DFT results

Calculations on a short-circuited Mo(110)/wurtzite Al0.67Sc0.33N(0001)/Mo(110) capacitor (8 cation planes thick, ordered alloy with zigzag chains of the rarer cation, bcc Mo strained to fit the film, abrupt single-domain model, with 1 N removed and 1 O added for each outermost cation at its top interface) with PBEsol on r2SCAN+rVV10 geometries (remark: not checked against measurements) yield a polarisation-induced change in mean electron barrier Δφ_n (both interfaces, up state minus down state) of -0.34 eV and an energy per unit area for upward polarization relative to downward of -0.91 J/m2.